{"compound": "Be₂CdSe₃", "space_group": "Cc", "method": "DFT-PBEsol", "ΔE_f [eV/atom]": -0.7}
{"compound": "Cu₂S₅Sb₂", "space_group": "C2/m", "method": "rVV10", "ΔE_f [eV/atom]": -0.3}
{"compound": "AgCl₆Li₂Mn", "space_group": "P1", "method": "DFT-r2SCAN", "ΔE_f [eV/atom]": -1.5}
{"compound": "Al₂S₂Se", "space_group": "Cc", "method": "SCAN", "remark": "doubtful: it includes the strain energy of another functional's geometry", "ΔE_f [eV/atom]": -1.2}
{"compound": "In₃Ni₅Sn₂", "space_group": "Cmcm", "method": "DFT-r2SCAN", "ΔE_f [eV/atom]": -0.2}
{"compound": "Al₈Co₃Cu₂", "space_group": "Cmmm", "method": "PET-OMat-S (machine-learned potential)", "ΔE_f [eV/atom]": -0.4}
{"compound": "Au₄HfMg₃", "space_group": "P4/mmm", "method": "r2SCAN+SOC", "remark": "doubtful: it includes the strain energy of another functional's geometry", "ΔE_f [eV/atom]": -0.6}
{"compound": "Hf3Se2", "space_group": "I4/mmm", "system": "sheet, 1 layer", "method": "r2SCAN+D3(BJ)", "ΔE_f [eV/atom]": -1.0}
{"compound": "Pd₄RhZn₅", "space_group": "P4/mmm", "method": "PET-OMAD-S (machine-learned potential)", "ΔE_f [eV/atom]": -0.6}
{"compound": "Ir₂RhTe₆", "space_group": "C2/m", "method": "r2SCAN+D3(BJ)", "ΔE_f [eV/atom]": -0.4}
{"compound": "Al₃CoCu₂Hf₂Zr", "space_group": "Amm2", "method": "SOGGA", "remark": "doubtful: it includes the strain energy of another functional's geometry", "ΔE_f [eV/atom]": -0.5}
{"compound": "CdHg₃P₈Si₂Sn₂", "space_group": "C2", "method": "PET-MAD-S 1.6 (machine-learned potential)", "ΔE_f [eV/atom]": -0.1}